Simulation summary

alpha-alumina [R-3c], F_O, charge 0, spin 1/2, about C2 symmetry, nucleus: Al with 1 F at 1.78 Å and 5 O at 1.85 to 1.97 Å, 2.96 Å from the atom with the most spin, mean of 2 alike / PBEsol on HSE06 geometries (remark: this charge is never the stable one) / ²⁷Al nuclear quadrupole coupling constant (NQCC) -2.73 MHz / net spin within the atom's Voronoi cell 0.011 electrons